Computed values

formula & space group & functional & calculated energy band gap [eV] \\
\hline
monoclinic HfSSe & C2/m & GW (G0W0 from PBE) & 1.10 \\